Formula; Space group; Case; Functional; Remark; Result
Cu5PdZn6(010) surface; Cmmm; thickness t = 17.2 Å; HSE06; -; calculated electronic band gap 0.00 eV
AgCu4Ga3Y2; C222; Sn_Ga center (4-fold site), 1 of 9 replaced; HSE06; doubtful: it includes the strain energy of another functional's geometry; ΔE_sub -0.20 eV
Fe7Ir; P4/mmm; Cu substituting for Ir, 1 in 4; PBEsol; -; "a 4.004 angstrom; length of lattice vector c 5.696 angstrom; average distance from the impurity site to the 8 nearest atoms 2.456 angstrom; volume change per atom -1.405 %"
Rh2NiAl; Fm-3m; (110) surface, 4.2 Å film; HISS; doubtful: it includes the strain energy of another functional's geometry; E_surf 1.99 J m⁻²
Cr2NiS4; I41/amd; Zn_Ni center, 1 of 4 replaced; WC; doubtful; "electronic density of states near the Fermi level (within about 0.4 eV) 0.434 states/eV per atom; spin polarization near E_F 66.66 %; total spin moment per cell 18.29 μB; maximum atom-resolved spin moment 2.535 μB"
In15GeN12As4; Fmm2; -; HSE03; -; electronic density of states near the Fermi level (within about 0.4 eV) 0.069 states/eV per atom
AlF5Tl2; Cmcm; -; DD-r2SCANH; -; "calculated largest gap near E_F 6.878 eV; calculated energy gap between occupied and unoccupied states 6.878 eV"
Ba3Ru2ZnO9; P-3m1; -; r2SCAN; -; "a 5.679 angstrom; length of lattice vector c 6.961 angstrom"
AlBInP3(010) surface; Imm2; thickness t = 5.5 Å; PBEsol; -; E_surf 0.90 J m⁻²
InLaZn3; C2/m; Mg_Zn center (4-fold site), 1 of 18 replaced; vdW-DF2; -; electronic density of states near the Fermi level (within about 0.4 eV) 0.496 states/eV per atom
Mo2Ta2W3(0001) surface; R-3m; thickness t = 12.9 Å; r2SCAN+SOC; -; E_surf 4.18 J m⁻²
AsP; -; neutral P vacancy in a sheet, 32-atom cell, P-rich; PET-MAD-S 1.6 (machine-learned potential); -; defect formation energy 1.61 eV